{"formula": "third transition state in the aqueous oxidation of the Ge-Ge bond of GeH(OH)2-GeH3 (a cluster model of germanium) by H2O2 with HF", "case": "3 further explicit waters, etchant at 1 mol/L, its parts already together, multistep oxidation; at this point: Ge-O forms, Ge-Ge breaks, O-O breaks and 2 H transfers", "xc": "ωB97M-V/SMD//B3LYP-D4", "bond order (Wiberg) of the Ge–Ge linkage to the departing fragment": 0.65, "central Ge atomic charge (IAO) [e]": 1.19, "IAO charge q(Ge) of the leaving atom [e]": 0.24}